Computed values

PET-MAD-S 1.6+D3(BJ) (machine-learned potential) run on ScClIBr (space group C2, monoclinic) finished: Hill-averaged shear modulus G_H = 6.77 GPa, Young's modulus (Voigt–Reuss–Hill average) = 17.16 GPa, ω_max(Γ) of the simulation cell = 319.1 1/cm, energy relative to the composition-weighted average of ScClI₂ and ScClBr₂ in their C2/m forms = 3.657 meV atom⁻¹, Voigt-Reuss-Hill Poisson ratio ν_VRH = 0.267
SevenNet-l3i5 (machine-learned potential) run on BaAgZnAs2 (space group I-4m2) finished: Hill-averaged shear modulus G_H = 16.63 GPa, Young's modulus (Voigt–Reuss–Hill average) = 45.20 GPa, single-crystal elastic constant C11 = 84.26 GPa, single-crystal elastic constant C12 = 31.66 GPa, single-crystal elastic constant C13 = 44.10 GPa, single-crystal elastic constant C33 = 73.91 GPa
DFT-r2SCAN run on Na₃Ag₂AuF₆ (space group C2/m, monoclinic) finished: Hill-averaged shear modulus G_H = 8.90 GPa, Young's modulus (Voigt–Reuss–Hill average) = 25.04 GPa, ω_max(Γ) of the simulation cell = 516.3 1/cm, Voigt-Reuss-Hill Poisson ratio ν_VRH = 0.406, v_L (polycrystal) = 3.195 km s⁻¹, shear sound speed (polycrystalline) = 1.270 km s⁻¹
rigid-ion Morse (force field) run on Mg₆GeO₈ (space group Fm3̄m, cubic) finished: Hill-averaged shear modulus G_H = 86.12 GPa, Young's modulus (Voigt–Reuss–Hill average) = 216.2 GPa, single-crystal elastic constant C11 = 242.8 GPa, single-crystal elastic constant C12 = 99.43 GPa, single-crystal elastic constant C44 = 97.33 GPa, Voigt-Reuss-Hill Poisson ratio ν_VRH = 0.255
MACE-MPA-0 (machine-learned potential) run on Ba₃SrSn₂S₈ (space group C2, monoclinic) finished: Hill-averaged shear modulus G_H = 14.27 GPa, Young's modulus (Voigt–Reuss–Hill average) = 36.56 GPa, ω_max(Γ) of the simulation cell = 333.3 1/cm, energy relative to the composition-weighted average of Sr₂SnS₄ and Ba₂SnS₄ in their Ama2 forms = -0.693 meV atom⁻¹, Voigt-Reuss-Hill Poisson ratio ν_VRH = 0.281, v_L (polycrystal) = 3.480 km s⁻¹
SevenNet-l3i5 (machine-learned potential) run on Mg₂ZnCdSn₂O₈ (space group Imm2, orthorhombic) finished: Hill-averaged shear modulus G_H = 52.97 GPa, Young's modulus (Voigt–Reuss–Hill average) = 139.8 GPa, Voigt-Reuss-Hill Poisson ratio ν_VRH = 0.319, v_L (polycrystal) = 5.987 km s⁻¹, shear sound speed (polycrystalline) = 3.085 km s⁻¹, Θ_D (elastic) = 441.8 K
MACE-MPA-0 (machine-learned potential) run on lithium indium oxide (space group I4̄2d, tetragonal) finished: Hill-averaged shear modulus G_H = 23.69 GPa, Young's modulus (Voigt–Reuss–Hill average) = 62.95 GPa, single-crystal elastic constant C11 = 68.02 GPa, single-crystal elastic constant C12 = 54.00 GPa, single-crystal elastic constant C13 = 55.75 GPa, single-crystal elastic constant C33 = 92.93 GPa
PET-OMat-S (machine-learned potential) run on AgCuHgSiTe₄ (space group I4̄, tetragonal) finished: Hill-averaged shear modulus G_H = 16.34 GPa, Young's modulus (Voigt–Reuss–Hill average) = 43.45 GPa, single-crystal elastic constant C11 = 56.95 GPa, single-crystal elastic constant C12 = 35.49 GPa, single-crystal elastic constant C13 = 36.11 GPa, single-crystal elastic constant C33 = 52.81 GPa
MACE-MPA-0 (machine-learned potential) run on CdMg₂SO₂ (space group Cm, monoclinic) finished: Hill-averaged shear modulus G_H = 23.92 GPa, Young's modulus (Voigt–Reuss–Hill average) = 64.78 GPa, ω_max(Γ) of the simulation cell = 513.9 1/cm, energy relative to the composition-weighted average of CdMg₂O₃ and CdMg₂S₃ in their P3m1 forms = 70.06 meV atom⁻¹, Voigt-Reuss-Hill Poisson ratio ν_VRH = 0.354, v_L (polycrystal) = 5.308 km s⁻¹
PET-OMat-S (machine-learned potential) run on LiBaTlSb₂ (space group I4̄m2, tetragonal) finished: Hill-averaged shear modulus G_H = 7.41 GPa, Young's modulus (Voigt–Reuss–Hill average) = 20.50 GPa, single-crystal elastic constant C11 = 40.91 GPa, single-crystal elastic constant C12 = 18.30 GPa, single-crystal elastic constant C13 = 22.45 GPa, single-crystal elastic constant C33 = 58.30 GPa
DFT-r2SCAN run on NaCl-type strontium selenide finished: Hill-averaged shear modulus G_H = 29.89 GPa, Young's modulus (Voigt–Reuss–Hill average) = 73.37 GPa, single-crystal elastic constant C11 = 103.7 GPa, single-crystal elastic constant C12 = 15.38 GPa, single-crystal elastic constant C44 = 22.91 GPa, ω_max(Γ) of the simulation cell = 148.4 1/cm
PET-MAD-S 1.6 (machine-learned potential) run on CdIn₂Se₂Te₂ (space group C2, monoclinic) finished: Hill-averaged shear modulus G_H = 14.14 GPa, Young's modulus (Voigt–Reuss–Hill average) = 36.12 GPa, ω_max(Γ) of the simulation cell = 196.4 1/cm, Voigt-Reuss-Hill Poisson ratio ν_VRH = 0.277, v_L (polycrystal) = 2.898 km s⁻¹, shear sound speed (polycrystalline) = 1.609 km s⁻¹
PET-MAD-S 1.6 (machine-learned potential) run on Cs₂AgRhCl₆ (space group Fm3̄m, cubic) finished: Hill-averaged shear modulus G_H = 16.15 GPa, Young's modulus (Voigt–Reuss–Hill average) = 41.90 GPa, single-crystal elastic constant C11 = 56.56 GPa, single-crystal elastic constant C12 = 23.42 GPa, single-crystal elastic constant C44 = 15.88 GPa, Voigt-Reuss-Hill Poisson ratio ν_VRH = 0.297
DFT-PBEsol run on ordered Sr₀.₇₅Ca₀.₂₅H₂ (space group I4/mmm, tetragonal) finished: Hill-averaged shear modulus G_H = 26.74 GPa, Young's modulus (Voigt–Reuss–Hill average) = 65.48 GPa, single-crystal elastic constant C11 = 76.93 GPa, single-crystal elastic constant C12 = 21.18 GPa, single-crystal elastic constant C13 = 21.00 GPa
PET-MAD-S 1.6 (machine-learned potential) run on VTa2Mo (space group P4/mmm) finished: Hill-averaged shear modulus G_H = 60.48 GPa, Young's modulus (Voigt–Reuss–Hill average) = 161.6 GPa, single-crystal elastic constant C11 = 249.3 GPa, single-crystal elastic constant C12 = 116.0 GPa, single-crystal elastic constant C13 = 127.7 GPa, single-crystal elastic constant C33 = 238.6 GPa
PET-OMAD-S (machine-learned potential) run on MgHf3N (space group Pm-3m) finished: Hill-averaged shear modulus G_H = 64.29 GPa, Young's modulus (Voigt–Reuss–Hill average) = 166.1 GPa, single-crystal elastic constant C11 = 222.0 GPa, single-crystal elastic constant C12 = 88.70 GPa, single-crystal elastic constant C44 = 62.76 GPa, Voigt-Reuss-Hill Poisson ratio ν_VRH = 0.292
PET-OMat-S (machine-learned potential) run on Nb₂MoIn₉ (space group Fmmm, orthorhombic) finished: Hill-averaged shear modulus G_H = 33.56 GPa, Young's modulus (Voigt–Reuss–Hill average) = 88.75 GPa, ω_max(Γ) of the simulation cell = 176.1 1/cm, energy relative to the composition-weighted average of MoIn₃ and NbIn₃ in their I4/mmm forms = 1.700 meV atom⁻¹, Voigt-Reuss-Hill Poisson ratio ν_VRH = 0.322, v_L (polycrystal) = 3.861 km s⁻¹
SevenNet-0 (machine-learned potential) run on Ca₂BiTaO₆ (space group R3̄, rhombohedral) finished: Hill-averaged shear modulus G_H = 55.38 GPa, Young's modulus (Voigt–Reuss–Hill average) = 145.0 GPa, single-crystal elastic constant C11 = 228.5 GPa, single-crystal elastic constant C12 = 114.1 GPa, single-crystal elastic constant C13 = 79.28 GPa, single-crystal elastic constant C33 = 166.3 GPa
DFT (LDA) run on Ag₂CdGeTe₄ (space group I4̄2m, tetragonal) finished: Hill-averaged shear modulus G_H = 12.86 GPa, Young's modulus (Voigt–Reuss–Hill average) = 35.65 GPa, single-crystal elastic constant C11 = 62.47 GPa, single-crystal elastic constant C12 = 46.56 GPa, single-crystal elastic constant C13 = 46.99 GPa, single-crystal elastic constant C33 = 61.29 GPa
PET-OMat-S (machine-learned potential) run on Hf3Zr (space group P-6m2) finished: Hill-averaged shear modulus G_H = 52.65 GPa, Young's modulus (Voigt–Reuss–Hill average) = 134.7 GPa, single-crystal elastic constant C11 = 172.1 GPa, single-crystal elastic constant C12 = 60.79 GPa, single-crystal elastic constant C13 = 63.76 GPa, single-crystal elastic constant C33 = 197.7 GPa
DFT-HSE06 run on SrAg2O2 (space group P-3m1) finished: Hill-averaged shear modulus G_H = 32.76 GPa, Young's modulus (Voigt–Reuss–Hill average) = 87.03 GPa, single-crystal elastic constant C11 = 135.4 GPa, single-crystal elastic constant C12 = 58.63 GPa, single-crystal elastic constant C13 = 71.34 GPa, single-crystal elastic constant C33 = 94.57 GPa
SevenNet-l3i5 (machine-learned potential) run on ordered Ta₀.₅Nb₀.₅Mo (space group Fm3̄m, cubic) finished: Hill-averaged shear modulus G_H = 44.10 GPa, Young's modulus (Voigt–Reuss–Hill average) = 124.1 GPa, energy relative to the P4/mmm phase = 1.15 meV atom⁻¹, Voigt-Reuss-Hill Poisson ratio ν_VRH = 0.407, v_L (polycrystal) = 4.971 km s⁻¹, shear sound speed (polycrystalline) = 1.970 km s⁻¹
MACE-MPA-0 (machine-learned potential) run on NbAl₄ (space group R3̄m, rhombohedral) finished: Hill-averaged shear modulus G_H = 26.30 GPa, Young's modulus (Voigt–Reuss–Hill average) = 72.79 GPa, single-crystal elastic constant C11 = 132.5 GPa, single-crystal elastic constant C12 = 107.3 GPa, single-crystal elastic constant C13 = 69.87 GPa, single-crystal elastic constant C33 = 183.1 GPa
MACE-MPA-0 (machine-learned potential) run on Zr2NiSi2 (space group Immm) finished: Hill-averaged shear modulus G_H = 102.0 GPa, Young's modulus (Voigt–Reuss–Hill average) = 249.5 GPa, Voigt-Reuss-Hill Poisson ratio ν_VRH = 0.223, v_L (polycrystal) = 6.820 km s⁻¹, shear sound speed (polycrystalline) = 4.072 km s⁻¹, Θ_D (elastic) = 532.0 K